Calculated properties

EAM (force field) gives face-centered cubic palladium (+3.6% uniaxial strain along [110], other dimensions held) an energy relative to the unstrained cell of 14.21 meV/atom and a uniaxial stress, positive in tension of 8.136 GPa. DFT-PBEsol gives Na2TaBiO6 (space group R3) (+0.8% biaxial strain in the (0001) plane) an energy relative to the unstrained cell of 1.108 meV/atom and a mean in-plane stress, positive in tension of 1.847 GPa. DFT-r2SCAN gives ordered Ag2ZnSiSe1.5S2.5 (space group P1) (+3% uniaxial strain along [100]) an energy relative to the unstrained cell of 5.049 meV/atom and a uniaxial stress, positive in tension of 2.473 GPa. HISS gives TiNiGe (space group Pnma) (-1.5% biaxial strain in the (001) plane) (remark: doubtful: the cell isn't fully relaxed) an energy relative to the unstrained cell of 6.697 meV/atom and a mean in-plane stress, positive in tension of -5.508 GPa. DFT-PBEsol gives CaNiF6 (space group R-3) (+4.5% uniaxial strain along [1-100], other dimensions held) an energy relative to the unstrained cell of 3.022 meV/atom and a uniaxial stress, positive in tension of 1.593 GPa. r2SCAN+SOC predicts that ordered Mo0.75W0.25O3 (space group Cm) (+2.4% biaxial strain in the (001) plane) has an energy relative to the unstrained cell of 4.955 meV/atom and a mean in-plane stress, positive in tension of 1.687 GPa. DFT-r2SCAN gives Ca3PBr3 (space group Pm-3m) (-1.5% uniaxial strain along [001]) an energy relative to the unstrained cell of 1.946 meV/atom and a uniaxial stress, positive in tension of -1.483 GPa. DFT-r2SCAN gives Cr2Co (space group Fd-3m) (-1% biaxial strain in the (111) plane) an energy relative to the unstrained cell of 3.142 meV/atom and a mean in-plane stress, positive in tension of -4.468 GPa. DFT-PBEsol predicts that zircon-type BVO (+4.5% uniaxial strain along [001], other dimensions held) has an energy relative to the unstrained cell of 21.47 meV/atom and a uniaxial stress, positive in tension of 10.33 GPa. HISS predicts that τ-manganese aluminum (-1% uniaxial strain along [100]) (remark: doubtful) has an energy relative to the unstrained cell of 0.934 meV/atom and a uniaxial stress, positive in tension of -1.548 GPa. DFT (LDA) gives Pb2SnSTe2 (space group P3m1) (+1.6% biaxial strain in the (0001) plane, other dimensions held) an energy relative to the unstrained cell of 5.049 meV/atom and a mean in-plane stress, positive in tension of 1.784 GPa. DFT (LDA) predicts that ordered Cs0.5Rb0.5K2TeH (space group I4/mmm) (-4.5% uniaxial strain along [110]) has an energy relative to the unstrained cell of 6.931 meV/atom and a uniaxial stress, positive in tension of -1.649 GPa. GFN1-xTB (tight binding) predicts that ordered In0.2Ga0.4Al0.4As (space group I-4m2) (-1.5% uniaxial strain along [110]) has an energy relative to the unstrained cell of 0.786 meV/atom and a uniaxial stress, positive in tension of -0.713 GPa. MACE-MPA-0 (machine-learned potential) predicts that AlB2-type niobium diboride (space group P6/mmm) (+2.4% shear strain between [11-20] and [0001]) has an energy relative to the unstrained cell of 4.299 meV/atom and a shear stress of 6.012 GPa. DFT-r2SCAN gives zircon-type hafnium silicate (-1% uniaxial strain along [110]) an energy relative to the unstrained cell of 0.576 meV/atom and a uniaxial stress, positive in tension of -1.705 GPa. PET-OMAD-S (machine-learned potential) predicts that rhombohedral aluminum carbide (space group R-3m) (-2.4% uniaxial strain along [11-20]) has an energy relative to the unstrained cell of 5.355 meV/atom and a uniaxial stress, positive in tension of -6.357 GPa. PET-MAD-S 1.6 (machine-learned potential) gives ordered Ga0.5Al0.5N (space group P4/nmm) (+1.5% shear strain between [110] and [001]) an energy relative to the unstrained cell of 1.603 meV/atom and a shear stress of 3.855 GPa. DFT-PBEsol gives Mg2SiO4 (space group P-3m1) (+0.5% biaxial strain in the (0001) plane) an energy relative to the unstrained cell of 0.255 meV/atom and a mean in-plane stress, positive in tension of 1.144 GPa. DFT-r2SCAN predicts that zinc-blende cadmium telluride (+3% uniaxial strain along [001]) has an energy relative to the unstrained cell of 2.314 meV/atom and a uniaxial stress, positive in tension of 0.774 GPa. DFT-HSE06 predicts that Au2CuSn (space group R3m) (-1% biaxial strain in the (10-10) plane) (remark: doubtful) has an energy relative to the unstrained cell of -0.590 meV/atom. PET-OMat-S (machine-learned potential) predicts that Zr5Co (space group P4/mmm) (+1.5% shear strain between [100] and [001]) has an energy relative to the unstrained cell of 0.452 meV/atom and a shear stress of 0.465 GPa. r2SCAN+rVV10 predicts that AuAlS2 (space group P2/c) (+0.75% uniaxial strain along [001]) has an energy relative to the unstrained cell of 0.409 meV/atom and a uniaxial stress, positive in tension of 0.938 GPa. CHGNet 0.3.0 (machine-learned potential) predicts that Sn5GeSi3C3 (space group Cm) (+2% biaxial strain in the (010) plane, other dimensions held) has an energy relative to the unstrained cell of 11.27 meV/atom and a mean in-plane stress, positive in tension of 3.799 GPa. DFT-r2SCAN predicts that Li2TlAlSe4 (space group I-4) (-3% biaxial strain in the (001) plane, other dimensions held) has an energy relative to the unstrained cell of 11.09 meV/atom and a mean in-plane stress, positive in tension of -2.521 GPa.